## LaCo2Ge2 in I4/mmm, (103) surface
BEEF-vdW, on RPBE's structures results
H adsorption energy (BEEF-vdW): -0.07 eV

## VZnAl₂ in No. 123, (111) surface plane
BEEF-vdW, on RPBE's structures results
H adsorption energy (BEEF-vdW): -0.24 eV
BEEF-vdW adsorption energy of OH: -0.96 eV
difference in adsorption energies (H minus OH) at the BEEF-vdW level: 0.72 eV

## Ni₅RhIn₃PbSn₂ in No. 25, (100) surface plane
BEEF-vdW, on RPBE's structures results
H adsorption energy (BEEF-vdW): -0.49 eV
S adsorption energy (BEEF-vdW): -1.34 eV
ΔE_H* − ΔE_S* from BEEF-vdW: 0.86 eV

## Mn₃Ni₅ in No. 65, (221) surface plane
BEEF-vdW, on RPBE's structures results
H adsorption energy (BEEF-vdW): -0.45 eV

## B2 CoAl, (110) surface plane
BEEF-vdW, on RPBE's structures results
H adsorption energy (BEEF-vdW): -0.53 eV
BEEF-vdW adsorption energy of CO: -1.97 eV
difference in adsorption energies (H minus CO) at the BEEF-vdW level: 1.44 eV

## BiCu₃S₄ in No. 31, (010) surface plane
BEEF-vdW, on RPBE's structures results
H adsorption energy (BEEF-vdW): -0.33 eV
BEEF-vdW adsorption energy of CH₃: 0.39 eV
difference in adsorption energies (H minus CH₃) at the BEEF-vdW level: -0.72 eV

## MoPt2-type WPt₂, (110) surface plane
BEEF-vdW, on RPBE's structures results
H adsorption energy (BEEF-vdW): -0.26 eV

## spinel NiRh₂S₄, (100) surface plane
BEEF-vdW, on RPBE's structures results
H adsorption energy (BEEF-vdW): 0.00 eV

## TaRuB in Pmma, (311) surface
BEEF-vdW, on RPBE's structures results
H adsorption energy (BEEF-vdW): -0.82 eV

## K₂Ag₄In₃ in No. 12, (001) surface plane
BEEF-vdW, on RPBE's structures results
remark: relaxed again to a c axis 7% longer than its try's
H adsorption energy (BEEF-vdW): 0.03 eV
Cl adsorption energy (BEEF-vdW): -2.77 eV
ΔE_H* − ΔE_Cl* from BEEF-vdW: 2.80 eV